Simulation summary

## amorphous indium gallium zinc oxide with an atomic ratio of In:Ga:Zn = 1:1:2, O atom (bonded to 2 In and 1 Zn; to 2 In and 2 Zn without the defect; 3.64 Å from the defect) at an O vacancy (charge +2; the missing O was bonded to 2 Ga and 1 Zn; nearest metals Ga at 1.7 Å, Zn at 1.9 Å, Ga at 1.9 Å, Zn at 3.3 Å and In at 3.3 Å)
r²SCAN results
remark: not checked against measurements; a learned potential made the glass; the structure isn't a minimum in HSE06; includes a lasting rearrangement of the glass; without the cell's charged background, about 0.2 eV higher per unit of positive charge; with the core hole its sign may differ
initial-state O 1s binding-energy shift (relative to its element's mean in the defect-free film): -0.50 eV
initial-state O 1s binding-energy shift (relative to the same atom without the defect): -0.28 eV

## otherwise H-terminated Si(111), reaction Si2H6(g) → SiH3* + SiH3* (dissociative adsorption) at two neighbouring top atoms (bare Si and bare Si), 1.15 nm² cell
transition-state theory on RPBE//r²SCAN+rVV10 results
remark: r2SCAN+rVV10 missed its lab check on barriers
log10 of the rate of crossing the barrier in s⁻¹ (from the gas at 1 Torr, per free site, 400 °C): -5.0
log10 of the rate of crossing the barrier in s⁻¹ (from the gas at 1 Torr, per free site, 600 °C): -3.2
log10 of the rate of crossing the barrier in s⁻¹ (from the gas at 1 Torr, per free site, 800 °C): -2.0
log10 of the rate of crossing the barrier in s⁻¹ (from the gas at 1 Torr, per free site, 1000 °C): -1.2

## reactant complex of the gas-phase ligand exchange Ir(acac)(CO)2 + BH3 → IrH(CO)2 + BH2OC(CH3)(CHC(CH3)(O)), singlet; acac: acetylacetonate
ωB97X-D3(BJ) results
Ir-O distance (bond that the reaction breaks): 2.03 Å
Ir-O Mayer bond order (bond that the reaction breaks): 1.00
B-H distance (bond that the reaction breaks): 1.21 Å
B-H Mayer bond order (bond that the reaction breaks): 0.96
Ir-H distance (bond that the reaction forms): 2.76 Å
Ir-H Mayer bond order (bond that the reaction forms): 0.00

## low-density amorphous structure of InGaZnO4 at 5.53 grams per cubic centimetre, Ga atom (bonded to 4 O; 3.24 Å from the defect) at interstitial H (charge +1; as a hydroxyl; nearest metals Zn at 2.6 Å, In at 2.7 Å, In at 2.8 Å, Ga at 3.2 Å and Ga at 3.2 Å)
HSE06 on r²SCAN geometries results
remark: such values missed their lab check; a learned potential made the glass; includes a lasting rearrangement of the glass
quadrupole coupling C_Q of ⁷¹Ga: 20.5 MHz

## gas-phase reaction GaH2Br → GaH + HBr
transition-state theory on ωB97M(2)//PBE0-D3(BJ) results
remark: not checked against measurements
log10 of the high-pressure rate constant in s⁻¹ (200 °C): -11.0
log10 of the high-pressure rate constant in s⁻¹ (300 °C): -6.7
log10 of the high-pressure rate constant in s⁻¹ (400 °C): -3.6

## C15 Ir2Sc, r2SCAN structure
GGA-PBEsol results
remark: the lattice has imaginary phonons at 295 K in one or more functionals
ballistic conductance per area (across the (001) plane): 0.391 ×10¹⁵ S/m²
ballistic conductance per area (across the (110) plane): 0.372 ×10¹⁵ S/m²
ballistic conductance per area (across the (111) plane): 0.373 ×10¹⁵ S/m²

## gaseous PH2F⁻, doublet, anion of: fluorophosphine
ωB97X-D3(BJ) results
remark: the ion is at best metastable
harmonic wavenumber (mode 1 of 6 in ascending order): 208 cm-1
harmonic wavenumber (mode 2 of 6 in ascending order): 511 cm-1
harmonic wavenumber (mode 3 of 6 in ascending order): 619 cm-1
harmonic wavenumber (mode 4 of 6 in ascending order): 1084 cm-1
harmonic wavenumber (mode 5 of 6 in ascending order): 2383 cm-1
harmonic wavenumber (mode 6 of 6 in ascending order): 2397 cm-1

## the gas-phase dissociation Au(C2H4) → Au + C2H4
CCSD(T)//ωB97X-D3(BJ) results
remark: not checked against measurements
bond dissociation energy at 0 K: 0.51 eV

## 180° domain wall of (010) orientation in Hf0.5Zr0.5O2 in its polar orthorhombic Pca2_1 structure, with the tetragonal pattern reversed and the polar layers in register, which is locally Pbca, cations ordered in planes that alternate along c, at +1% biaxial strain across the polar axis
r²SCAN results
remark: not checked against measurements
wall energy: 5.1 mJ/m²
barrier for the whole wall to move one step (with oxygen staying in its cation tetrahedron): 567.5 mJ/m²
change in polarization across the wall (with oxygen staying in its cation tetrahedron): 95.7 μC/cm²

## reaction of adsorbed SiH4 with adsorbed Br to form adsorbed SiH3 and adsorbed HBr on the Si-terminated (10-12) facet of NbSi2
rev-vdW-DF2 results
remark: this method missed its lab check; the surface itself rearranges; a lower path, on which other bonds change too, may exist; only an estimate, as no saddle converged
activation barrier from the separately adsorbed reactants: 1.82 eV

## single Ag-for-Pt substitution 1.0 Å under the terminating Si plane of PtSi(011), axes b < a < c, Ag relaxes off the site
r²SCAN+rVV10 on rescaled rev-vdW-DF2 geometries results
remark: the same calculation in rev-vdW-DF2 missed its lab check on pure metals
substitution energy (Ag taken from solid Ag, Pt returned to solid Pt): 1.93 eV
segregation energy (from the like site 4.0 Å deep, negative if this site is favored): -0.41 eV

## an O vacancy in amorphous Ga-Zn oxide (Ga:Zn = 1:5), mean over sites
HSE06 + transition-state theory with r²SCAN prefactors results
remark: a learned potential made the glass; not checked against measurements
log10 of the lowest-barrier hop's rate per second (charge +2, the vacancy moves, at 100 °C): 2.4
log10 of the lowest-barrier hop's rate per second (charge +2, the vacancy moves, at 250 °C): 5.5
log10 of the lowest-barrier hop's rate per second (charge +2, the vacancy moves, at 400 °C): 7.2

## lone lithium atom on a free-standing one-layer 1H-WSe2 membrane with a top-side Se vacancy dimer, at the transition state for passing through
r²SCAN+rVV10 results
height above the sheet's mid-plane: -0.68 Å
Bader charge of Li: 0.81 e
Hirshfeld moment of Li: 0.03 μB
net spin moment: 1 μB
shortest Li-Se distance: 2.18 Å
shortest Li-W distance: 2.39 Å

## Rh2Si in Pnma, stoichiometric crystal
RPBE + transition-state theory with r²SCAN vibrations results
remark: the same calculation in r2SCAN missed its lab check on diffusion in compounds; a lower path may exist
Arrhenius activation energy at 300 °C of the net-transport (not tracer) diffusivity of Rh (along c): 2.72 eV
log10 of the net-transport (not tracer) diffusivity of Rh in cm²/s at 100 °C (along c): -37.3
log10 of the net-transport (not tracer) diffusivity of Rh in cm²/s at 300 °C (along c): -24.4
log10 of the net-transport (not tracer) diffusivity of Rh in cm²/s at 400 °C (along c): -20.9

## the reaction HCl* + O* → OH* + Cl* on Si-terminated tetragonal MoSi2(112)
harmonic transition-state theory on RPBE//rev-vdW-DF2 results
remark: the surface itself rearranges
log10 of the forward rate constant in s⁻¹ (200 °C, per site at unit coverages): 10.9
log10 of the forward rate constant in s⁻¹ (300 °C, per site at unit coverages): 11.0
log10 of the forward rate constant in s⁻¹ (400 °C, per site at unit coverages): 11.0
log10 of the backward rate constant in s⁻¹ (300 °C, per site at unit coverages): -4.3

## zircon-type HfSiO4, antisite Si on the Hf sublattice, charge -1, C1 symmetry, atom: the defect's Si, with 3 O as neighbours
HSE06 at r²SCAN's lattice results
single-atom (Einstein) wavenumber (stiffest axis, with all other atoms held): 468 cm-1